amorphous InGaZnO4 (cooled at 270 K/ps), O atom (neighbours Zn at 1.96 Å (which has 4 O), Zn at 1.98 Å (4 O), In at 2.05 Å (4 O); 2.93 Å from the defect) at an O vacancy (charge +2; the missing O was bonded to 1 In and 2 Zn; nearest metals Zn at 1.9 Å, Zn at 2.3 Å, In at 2.4 Å, Zn at 3.3 Å and In at 3.3 Å); LAK with a full core hole on r2SCAN geometries (remark: such values missed their lab check; a learned potential made the glass); O K-edge NEXAFS onset shift referenced to the same atom without the defect: -1.26 eV; E_centroid(with defect) − E_centroid(without defect) for the same atom's O K-edge absorption: 0.11 eV